Calculated properties

Task: estimate the MS0 result for GaCr₂Ti₂S₈ (Imm2).
Answer: near-Fermi-level density of states (DOS, window half-width ≈ 0.4 eV) 0.086 states/eV per atom, spin polarization around the Fermi energy 81.04 % and largest on-site spin moment 2.850 μ_B

Task: estimate the r2SCAN result for GaCoMnNb (F4̄3m) (remark: doubtful: the average over energy may be far from the value at the Fermi level itself, and can even change the other way).
Answer: near-Fermi-level density of states (DOS, window half-width ≈ 0.4 eV) 0.301 states/eV per atom

Task: estimate the r2SCAN result for VNb₂TaN₄ (P6̄m2) (remark: doubtful: the average over energy may be far from the value at the Fermi level itself, and can even change the other way).
Answer: near-Fermi-level density of states (DOS, window half-width ≈ 0.4 eV) 0.140 states/eV per atom

Q: What does v2-sregTM give for Sn₃Si₈C₃ (Cm)?
A: The near-Fermi-level density of states (DOS, window half-width ≈ 0.4 eV) is 0.183 states/eV per atom.

Q: What does rev-vdW-DF2 give for ordered PtSe₀.₅S₁.₅ (P3̄m1)?
A: The near-Fermi-level density of states (DOS, window half-width ≈ 0.4 eV) is 0.165 states/eV per atom and the formation energy referenced to the P3̄m1 phases of PtS₂ and PtSe₂ is 4.324 meV per atom.

Q: What does r2SCAN give for a neutral Cu vacancy (next to 8 Cu and 4 Ni) in NiCu4 (I4/mmm) (25-atom cell)?
A: The near-Fermi-level density of states (DOS, window half-width ≈ 0.4 eV) is 0.650 states/eV per atom.

Q: What does HSE06 give for Mg3Ni2PdGa3 (P-6)?
A: The near-Fermi-level density of states (DOS, window half-width ≈ 0.4 eV) is 0.290 states/eV per atom.

Q: What does GFN1-xTB (tight binding) give for sulfur at the selenium position (S_Se) (site 1 of 2) in 3R-NbSe₂ (site fraction 1/32) (remark: doubtful: it relaxed to a cell whose proportions differ from the given one's by over 8%)?
A: The near-Fermi-level density of states (DOS, window half-width ≈ 0.4 eV) is 1.074 states/eV per atom.

Task: estimate the r2SCAN result for a neutral sulfur monovacancy (V_S) in Nb₂La₂O₅S₂ (I4/mmm) (33-atom supercell).
Answer: near-Fermi-level density of states (DOS, window half-width ≈ 0.4 eV) 0.340 states/eV per atom

Task: estimate the HSE06 result for Al substituting for Ni in ZrNi2Sb (P63/mmc) (1 in 16).
Answer: near-Fermi-level density of states (DOS, window half-width ≈ 0.4 eV) 0.317 states/eV per atom

Q: What does PBEsol give for LiPtLa₂In₂Mg₂ (P1)?
A: The near-Fermi-level density of states (DOS, window half-width ≈ 0.4 eV) is 0.603 states/eV per atom.

Task: estimate the r2SCAN+SOC result for a neutral Al vacancy (5-fold site) in La2Pd4InAl3 (C222) (30-atom cell).
Answer: near-Fermi-level density of states (DOS, window half-width ≈ 0.4 eV) 0.596 states/eV per atom

Q: What does TASK give for a neutral tellurium antisite on the silver site (Te_Ag) (6-fold site) in Ag₃Pt₃Te₈ (R3̄m) (28-atom supercell)?
A: The near-Fermi-level density of states (DOS, window half-width ≈ 0.4 eV) is 0.406 states/eV per atom.

Task: estimate the r2SCAN result for Y2Ir4GeSi3 (P-4m2).
Answer: near-Fermi-level density of states (DOS, window half-width ≈ 0.4 eV) 0.434 states/eV per atom

Q: What does HSE06 give for Cu₆PdPt (P4/mmm)?
A: The near-Fermi-level density of states (DOS, window half-width ≈ 0.4 eV) is 0.244 states/eV per atom.

Task: estimate the rVV10 result for the neutral oxygen interstitial (Oᵢ) in 1T-PtSe₂ (27-atom supercell).
Answer: near-Fermi-level density of states (DOS, window half-width ≈ 0.4 eV) 0.265 states/eV per atom

Task: estimate the HSE06 result for silicon at the aluminum position (Si_Al) (site 3 of 3) in Al₄Pd₃Ca₂Ge (P4̄m2) (with 12.5% silicon).
Answer: near-Fermi-level density of states (DOS, window half-width ≈ 0.4 eV) 0.361 states/eV per atom

Task: estimate the MN15-L result for Ga₃Co₂FeZr₃ (P6̄2m).
Answer: near-Fermi-level density of states (DOS, window half-width ≈ 0.4 eV) 0.817 states/eV per atom, spin polarization around the Fermi energy -42.90 % and largest on-site spin moment 2.468 μ_B

Q: What does mBEEF give for yttrium at the tantalum position (Y_Ta) (site 3 of 3) in 4H(a)-TaSe₂ (with 25% yttrium)?
A: The near-Fermi-level density of states (DOS, window half-width ≈ 0.4 eV) is 0.704 states/eV per atom.

Task: estimate the LDA result for Zr2TiIn (P4/mmm).
Answer: near-Fermi-level density of states (DOS, window half-width ≈ 0.4 eV) 1.161 states/eV per atom

Q: What does PBEsol give for Sc10TaGe5 (Amm2) (far pair)?
A: The near-Fermi-level density of states (DOS, window half-width ≈ 0.4 eV) is 0.801 states/eV per atom and the energy of the pair relative to the two isolated defects is 0.129 eV.

Task: estimate the HSEsol result for Cr₉Mo₄ (R3̄m).
Answer: near-Fermi-level density of states (DOS, window half-width ≈ 0.4 eV) 0.673 states/eV per atom

Q: What does HSE06 give for Al₄Hf₁₁CaN₄ (Cm)?
A: The near-Fermi-level density of states (DOS, window half-width ≈ 0.4 eV) is 0.376 states/eV per atom.

Q: What does r2SCAN give for a neutral lithium antisite on the osmium site (Li_Os) in OsLiBa₂O₆ (Fm3̄m) (40-atom supercell)?
A: The near-Fermi-level density of states (DOS, window half-width ≈ 0.4 eV) is 0.449 states/eV per atom.